Calculated properties

At the HSE level, wurtzite-derived Zn2PN3 (uniaxial [100] strain of +2.4%) shows a longest distance from P to its first shell of neighbours of 1.711 Å and a mean transverse strain of -0.599 %.